At the DFT (r2SCAN) level, the (100) surface of phi-AgIn2 (space group I4/mcm) (10.2 Å film) shows a D(E) averaged from about 0.2 eV below to about 0.2 eV above E_F of 0.425 states/eV per atom.

According to hybrid DFT (HSE06), ZrGa2Al (space group I-4m2) has a D(E) averaged from about 0.2 eV below to about 0.2 eV above E_F of 0.239 states/eV per atom and a mean magnitude of the group velocity on the Fermi surface of 8.538 10⁵ m/s.

At the SOGGA level, a (110) film of TiTaWAl (about 12 Å thick, with Ga for the outermost Al) shows a D(E) averaged from about 0.2 eV below to about 0.2 eV above E_F of 0.762 states/eV per atom.

At the DFT-PBEsol level, a (001) film of Mg4PdBi (about 10 Å thick (on the ordered crystal's own axes)) shows a D(E) averaged from about 0.2 eV below to about 0.2 eV above E_F of 0.340 states/eV per atom.

At the DFT-PBEsol level, a (101) slab of Zr5Ag (space group P4/mmm) (thickness t = 12.2 Å) shows a D(E) averaged from about 0.2 eV below to about 0.2 eV above E_F of 1.156 states/eV per atom.

According to r2SCAN+D3(BJ), MgSc2Au2 (space group P4/mbm) has a D(E) averaged from about 0.2 eV below to about 0.2 eV above E_F of 0.751 states/eV per atom.

According to DFT (r2SCAN), a (110) slab of V3Ni2 (space group I4/mmm) (thickness t = 5.3 Å) has a D(E) averaged from about 0.2 eV below to about 0.2 eV above E_F of 1.213 states/eV per atom.

According to hybrid DFT (HSE06), a (100) slab of ZrIn3 (space group I4/mmm) (thickness t = 10.6 Å) has a D(E) averaged from about 0.2 eV below to about 0.2 eV above E_F of 0.592 states/eV per atom.

According to SG4, a (0001) slab of D024 ZrPt3 (space group P63/mmc) (thickness t = 16.2 Å) has a D(E) averaged from about 0.2 eV below to about 0.2 eV above E_F of 0.426 states/eV per atom.

According to HSE03, LaRu2B2 (space group Fddd) has a D(E) averaged from about 0.2 eV below to about 0.2 eV above E_F of 0.318 states/eV per atom.

According to hybrid DFT (HSE06), the (11-20) surface of WMo2AlN4 (space group P3m1) (4.4 Å film) (remark: doubtful: a missing or small moment may come from starting with too little spin, or none) has a D(E) averaged from about 0.2 eV below to about 0.2 eV above E_F of 0.174 states/eV per atom.

According to r2SCAN+rVV10, a (10-11) slab of Ti6Ni7 (space group R-3m) (thickness t = 12.1 Å) has a D(E) averaged from about 0.2 eV below to about 0.2 eV above E_F of 1.193 states/eV per atom.